hybrid DFT (HSE06) run on CsB5O6(OH)4·2H2O (C2/c) finished: theoretical VBM–CBM gap = 7.63 eV